formula	symmetry	system	functional	remark	result
missing O atom near the interface of amorphous Al2O3 with amorphous InGaZn4O7	-	z = 2.6 Å into a-InGaZn4O7 (z = 0 at interface 2), bonding neighbors: 3 In	HSE06	one site in one model	net spin moment (charge state +2) 0.00 μB; shortest distance across the vacancy, In-In (charge state +2) 3.30 Å
gas-phase dissociation FeCpH(CO)⁻ → FeCpH⁻ + CO	-	-	ωB97M-V//ωB97X-D3(BJ)	not checked against measurements; far from the other functionals	dissociation energy at 0 K 0.86 eV
OsAl	Pm-3m	jump of one host Al atom into a neighboring Al vacancy, 3 Å jump with fractional vector 1, 0, 0	r2SCAN	not checked against measurements	energy barrier 2.60 eV
gas-phase dissociation Hthd → (CH3)3CC(O)CHC(OH)C(CH2)(CH3)2 + H	-	parent molecule: 2,2,6,6-tetramethyl-3,5-heptanedione (enol)	ωB97M-V//ωB97X-D3(BJ)	not checked against measurements	bond dissociation energy at 0 K 4.35 eV
amorphous In-Ga-Zn oxide (In:Ga:Zn = 2:1:1)	-	O atom (bonded to 3 Ga; to 2 Ga and 1 Zn without the defect; 2.82 Å from the defect) at interstitial H (charge +1; as a hydroxyl; nearest metals Ga at 2.3 Å, In at 2.4 Å, Ga at 2.5 Å, Ga at 2.8 Å and In at 3.0 Å)	r2SCAN	such values missed their lab check; a learned potential made the glass	quadrupole coupling C_Q of ¹⁷O 4.92 MHz; field-gradient asymmetry η 0.12
a-Si3N4 with 4.3 NH2/nm² and 4.3 NH/nm²	-	reaction [C2H3O2]* + HfCpCl3 → Cl* + [C2H3O2]Hf(C5H5)Cl2 (HfCpCl3 = trichloro(cyclopentadienyl)hafnium) at a full inhibitor layer of acetic acid (bound by AcOH + NH2* → C2H3O2* + NH3; 4.3 per nm²), less one molecule per cell,, 1.16 nm² periodic slab model	r2SCAN+rVV10	one patch of a glass that a learned potential made; the slab has a lower form	reacting Hf-O distance at the transition state 2.26 Å; reacting Cl-Si distance at the transition state 2.33 Å; reacting Hf-Cl distance at the transition state 2.60 Å; reacting O-Si distance at the transition state 2.23 Å
single N-for-O substitution in amorphous-phase In2O3	-	on a threefold-coordinated O site with In neighbors at 2.04, 2.05 and 2.10 Å in the pristine host	r2SCAN	a learned potential made the glass; not checked against measurements, and a related check on crystals missed; a single hole may be bound too weakly; one site in one model; may include the glass's own relaxation	effective correlation energy U -0.55 eV
AlZr3	Pm-3m, #221	off-center substitutional Cl at the Al site	PBEsol	not checked against measurements	formation energy relative to that of Cl's most stable site (extreme Zr-rich limit, where a native defect costs no energy) 0.00 eV; formation energy relative to that of Cl's most stable site (extreme Al-rich limit, where a native defect costs no energy) 1.04 eV; formation energy relative to that of Cl's most stable site (chemical potentials midway between their two extremes) 0.17 eV
amorphous In-Zn oxide (In:Zn = 2:1)	-	In atom (bonded to 6 O at 2.09 to 2.42 Å), defect-free, quenched sample 2	r2SCAN with semicore states	such values missed their lab check, which had only other elements; a learned potential made the glass	quadrupole coupling C_Q of ¹¹⁵In 205 MHz
Cu2O(100) with 5.6 bridging OH/nm² (model of native copper oxide)	-	reaction Ru(chd)(CO)3 → Ru(chd)(CO)2* + CO (Ru(chd)(CO)3 = tricarbonyl(1,3-cyclohexadiene)ruthenium), 1.43 nm² supercell, gas pressure 10 Pa	transition-state theory on r2SCAN+rVV10	this method missed its lab check on sticking probabilities	Arrhenius activation energy of the reaction from the adsorbed state (250 °C) 1.02 eV; log10 of the prefactor of the reaction from the adsorbed state in s⁻¹ (250 °C) 12.1; log10 of the rate constant of the reaction from the adsorbed state in s⁻¹ (250 °C) 2.3; log10 of the reverse rate constant in s⁻¹ (250 °C) 9.0; log10 of the reaction probability per collision (250 °C) -9.4
wurtzite GaN	P63mc, #186	Ga-site Pb, q = +1, w/o free-carrier scattering, directional avg.	PBEsol (partly with r2SCAN force constants) + T-matrix and Boltzmann transport	the same calculation in r2SCAN missed its lab check on dopants that give free carriers; the defect's scattering is probably a little low; from a small supercell, whose images affect the defect strongly	lattice thermal conductivity at 300 K (1e17 defects/cm³) 223 W/(m K); lattice thermal conductivity at 300 K (1e18 defects/cm³) 216 W/(m K); lattice thermal conductivity at 300 K (1e19 defects/cm³) 179 W/(m K); lattice thermal conductivity at 300 K (1e20 defects/cm³) 94.5 W/(m K); lattice thermal conductivity at 300 K (1e21 defects/cm³) 29.8 W/(m K)
otherwise H-covered Si(110)	-	band of the Si-H stretch of SiH bonded to three Si (mixed with the Ge-H stretch of GeH3 bonded to Si; 2 modes per cell) at the reacting site before the step GeH3* → GeH* + H2(g) (at two bonded surface atoms (Si-GeH3 and Si-H)), 1.3 nm² cell	PBEsol	-	mean length of the stretching bonds 1.507 Å